Within PBEsol, Mg migration in bulk Ir (remark: the same calculation in r2SCAN missed its lab check) is found to have a migration barrier of the pair of substitutional Mg and a vacancy on Ir sites of 2.75 eV.